Compound, Symmetry, Case, expt., Functional, Calculated band-gap energy [eV]
Au1 In1 Mg2 S4, I-42m, "(001) biaxial strain, ε = +1%", -, DFT-HSE06, 2.21
In2 Mg1 O4, Cmce, -, -, DFT-HSE06, 2.26
Cs1 H1 P1, C2/m, -, -, r²SCAN50, 3.57
Al1 La2 O6 Sc1, I4/m, -, -, DFT-HSE06, 4.93
TlSe-type InGaTe2, -, "(100) biaxial strain, ε = -2%", -, DFT-PBEsol, 0.00
C6H9N3S2, P21, -1.2% biaxial strain in the (001) plane, -, r²SCAN+D3(BJ), 2.18
Cr1 In1 Pt6, P4/mmm, -, -, DFT (LDA), 0.00
Zn3STe2, P3m1, +0.5% uniaxial strain along [1-100], -, HSEsol, 1.08
kyanite (Al2SiO5), -, -, "band gap 9.4 eV (kyanite, 300 K, normal-incidence specular reflectance)", DFT-r2SCAN, 6.64
Cl4 Fe1 Pd1, I-4, moments aligned in the same direction, -, sX-LDA, 2.14
Ag2 S3, R-3m, -, -, optPBE-vdW, 0.00
Ag3 K1 Na2 O6, C2/m, -, -, DFT-HSE06, 1.91
Lu6 Se5, C2/m, "(001) biaxial strain, ε = +0.8%", -, DFT-HSE06, 0.00
hcp Nb, P63/mmc, -, "Nb (Im-3m): band gap 0 eV (a metal, no gap)", DFT (LDA), 0.00
F2 H18 N2 Pd1 Sn6, C2/m, under an applied pressure of 1.5 GPa, -, GW (G0W0 from PBE), 3.51
Ba2 Cd1 In6, P-3m1, -, -, PBEsol+SOC, 0.00
Au1 Ca1 La1 S1 Se2, Cmcm, under an applied pressure of 4 GPa, -, M08-SO, 4.03
Be3 Se5 Te1 Zn3, P3m1, -, -, WC, 0.84
F6 N1 Nb1 O2, C2/m, -, -, HSE06+D3(BJ), 5.96
Nb1 Se8 Sn2 Ti1, P3m1, "(0001) biaxial strain, ε = -1%", -, HSE06+D3(BJ), 0.00
Br1 F1 Rb1, I4/mmm, -, -, DFT-r2SCAN, 2.56
Ba1 Ca1 Si4, P6/mmm, -, -, WC, 0.00
K5LiSbAs, R3m, -, -, TASK, 2.40
C1 Fe2 Mn1 Sc1, P4/mmm, -, -, HSE03, 0.00